First-principles data

lithium nickel oxide (LiNiO2) (C2/m) / r2SCAN+U / cell volume per atom: 8.2 Å3/atom
InBS3 (P-1) / r2SCAN meta-GGA / ρ: 3.68 g/cm³ / energy relative to competing phases: 38 meV atom⁻¹ / cohesion energy: 4.09 eV per atom
In6Tl8Se11(010) surface (Cm) / r2SCAN+rVV10 / surface energy σ: 0.44 J/m2
layered VLiO2 (R-3m) / r2SCAN+U / cell volume per atom: 8.9 Å3/atom
Ti2RuSi (Cmc21) / r2SCAN meta-GGA / enthalpy of formation: -0.65 eV per atom
Ga2FeGe (P42nm) / r2SCAN meta-GGA / K_0: 115 GPa
Mn3Ba2Sb2O2 (I4/mmm) / r2SCAN meta-GGA / cell volume per atom: 22.0 Å3/atom
NH4CrCl3 (Cc) / r2SCAN+rVV10 / magnetic moment per atom: 0.00 μB/atom
GeTeSe (P2/m) / r2SCAN+rVV10 / ρ: 5.06 g/cm³ / energy relative to competing phases: 116 meV atom⁻¹ / cohesion energy: 3.15 eV per atom / DOS at E_F: 0.36 per eV per atom; vs expt.: GeTeSe (β): density 5.2 g/cm³ (after shock compression)
In5Pd7 (Immm) / the RPA on formation and cohesion (on r2SCAN's orbitals) (remark: from fcc In) / formation energy in the random phase approximation: -0.59 eV per atom
indium suboxide (In2O) (I41/acd) / r2SCAN meta-GGA / enthalpy of formation: -0.82 eV per atom
Sn3CrP4 (C2/m) / r2SCAN+rVV10 / magnetic moment per atom: 0.00 μB/atom
WZnO3 (C2/m) / r2SCAN+U / K_0: 159 GPa
ZrCa2O3 (P4/mmm) / r2SCAN meta-GGA / enthalpy of formation: -2.93 eV per atom
Zr2Fe2YLiN6 (Cm) / r2SCAN meta-GGA / enthalpy of formation: -1.11 eV per atom
ZnCu2Ge2 (I41/amd) / r2SCAN meta-GGA / cell volume per atom: 15.7 Å3/atom
Ag12PdAu3Te6Cl2 (R32) / r2SCAN+rVV10 / cell volume per atom: 22.3 Å3/atom
GaInZn3N4 (P1) / r2SCAN meta-GGA / enthalpy of formation: -0.14 eV per atom
Pd2Mg2H (Cmce) / r2SCAN, harmonic / min ω_opt(Γ) (r2SCAN, < 0 if imaginary): 78 cm^-1 / highest optical phonon frequency at the Gamma point calculated with r2SCAN without LO/TO splitting: 1460 cm^-1 / lowest cell-doubling phonon frequency (r2SCAN, negative if imaginary): 39 cm^-1 / r2SCAN most negative phonon frequency (0 if no imaginary modes): 0 cm^-1 / maximum phonon frequency (r2SCAN): 1477 cm^-1 / centre of gravity of the r²SCAN vibrational density of states: 313 cm^-1
HfTa2C2 (R-3m) / r2SCAN meta-GGA / cell volume per atom: 13.3 Å3/atom
magnesium metasilicate (MgSiO3) (R32) / r2SCAN meta-GGA / enthalpy of formation: -2.85 eV per atom; vs expt.: MgSiO3 (enstatite (α1), Pbca): formation enthalpy -1550 kJ/mol (298 K)
Cs2ErInBr2Cl4 (P4/mnc) / r2SCAN+rVV10 / cell volume per atom: 35.1 Å3/atom
Li2Sc3AsS4 (R-3m) / r2SCAN meta-GGA / enthalpy of formation: -1.90 eV per atom
Rh2MnCuO5 (P-6m2) / r2SCAN+U (remark: the magnetic order is undecided) / maximum magnetic moment on an individual atom: 3.06 μB / J_s: 0.00 T
Zn2Ru2O5 (C2/m) / r2SCAN meta-GGA / ρ: 7.12 g/cm³ / energy relative to competing phases: 186 meV atom⁻¹ / cohesion energy: 4.44 eV per atom
CoCrErSi2 (P4/nmm) / r2SCAN meta-GGA / K_0: 125 GPa
RuMg3O5 (Cm) / r2SCAN meta-GGA / ρ: 4.45 g/cm³ / energy relative to competing phases: 41 meV atom⁻¹ / cohesion energy: 5.19 eV per atom / DOS at E_F: 0.09 per eV per atom
Pr2B4O8ICl (P-1), (001) surface / r2SCAN+rVV10 / surface energy σ: 0.16 J/m2
Cr2NbC2 (R-3m) / r2SCAN meta-GGA / cell volume per atom: 11.3 Å3/atom
zinc-blende lithium iodide (F-43m), type: rock salt / derived from the RPA on a second structure type (on r2SCAN's orbitals) / unsigned energy difference vs. the rock salt polymorph (RPA): 11 meV atom⁻¹
nickel ferrite (NiFe2O4) (I212121) / r2SCAN+U / maximum magnetic moment on an individual atom: 3.96 μB / J_s: 0.00 T / energy advantage of parallel spin alignment over the best alternative arrangement: -193 meV per magnetic atom; vs expt.: NiFe2O4 (Fd-3m): ordered moment 4.73 μB (for Fe, octahedral site, neutron diffraction); NiFe2O4 (spinel, Fd-3m): saturation magnetisation 0.34 T (293 K)
LaYSiS5 (P21/c) / r2SCAN+rVV10 / cell volume per atom: 21.2 Å3/atom